{"formula": "bismuth orthoniobate (BiNbO4)", "sg": "C2/c, No. 15", "xc": "DFT-r2SCAN", "bulk modulus [GPa]": 111}
{"formula": "sodium nickel telluride (NaNiTe)", "sg": "P4/nmm, No. 129", "xc": "r2SCAN+rVV10", "bulk modulus [GPa]": 45}
{"formula": "zinc gold oxide (ZnAu2O4)", "sg": "Fddd, No. 70", "xc": "DFT-r2SCAN", "bulk modulus [GPa]": 100}
{"formula": "samarium gallium tin oxide (Sm3Ga5SnO14)", "sg": "P3, No. 143", "xc": "DFT-r2SCAN", "bulk modulus [GPa]": 144}
{"formula": "Cs3BP2", "sg": "P21/c", "case": "no spin", "xc": "r2SCAN+rVV10", "bulk modulus [GPa]": 15}
{"formula": "LiGaF4", "sg": "P21/c", "xc": "DFT-r2SCAN", "bulk modulus [GPa]": 68}
{"formula": "potassium tin trichloride (KSnCl3)", "sg": "R3c, No. 161", "xc": "DFT-r2SCAN", "bulk modulus [GPa]": 7}
{"formula": "LuMoC2", "sg": "Pnma", "xc": "DFT-r2SCAN", "bulk modulus [GPa]": 214}
{"formula": "Ag2In intermetallic", "sg": "Cmcm, No. 63", "xc": "DFT-r2SCAN", "bulk modulus [GPa]": 84}
{"formula": "Li3BP2O8", "sg": "P-1", "xc": "DFT-r2SCAN", "bulk modulus [GPa]": 71}
{"formula": "NaBi2InO6", "sg": "P21", "xc": "DFT-r2SCAN", "bulk modulus [GPa]": 107}